First-principles data

formula, space group, system, method, remark, result
Mn₂CoSn, "F4̄3m, #216", +1.2% uniaxial strain parallel to [111], DFT (r2SCAN), -, "density of states within about 0.2 eV of the Fermi level 0.215 states/eV per atom; mean Fermi velocity 7.975 10⁵ m/s; spin polarisation near the Fermi level 53.09 %; largest spin moment on one atom 3.924 μB; energy relative to the unstrained cell 1.086 meV/atom; uniaxial stress, positive in tension 1.992 GPa"
LaIrH₆, "R3̄m, #166", "biaxially strained by +2.4% in the (112̄0) plane, cell otherwise fixed", vdW-DF-cx, -, "energy relative to the unstrained cell 5.626 meV/atom; mean in-plane stress, positive in tension 3.904 GPa"
SrCu₃Ag₂, "Imm2, #44", -, DFT (PBEsol), -, volume 17.5 Å³ per atom
MgFe₂O₃, "C2/m, #12", at a pressure of 3 GPa, AM05, not the ground state, density of states within about 0.4 eV of the Fermi level 0.725 states/eV per atom; largest spin moment on one atom 3.349 μB
TaZrCN, "P6₃mc, #186", constrained to the TaNbCN lattice, hybrid DFT (HSE06), -, computed band gap 0.00 eV
SbGaSO₆, "P312, #149", -, DFT (r2SCAN), -, mean electronic relative permittivity 5.377; long-wavelength refractive index (mean over directions) 2.319
BeLi₂SiTe₄, "I4̄, #82", -, hybrid DFT (HSE06), -, computed smallest direct gap 2.687 eV
BaLa₂InN, "P4/mmm, #123", -, hybrid DFT (HSE06), -, bulk modulus 55 GPa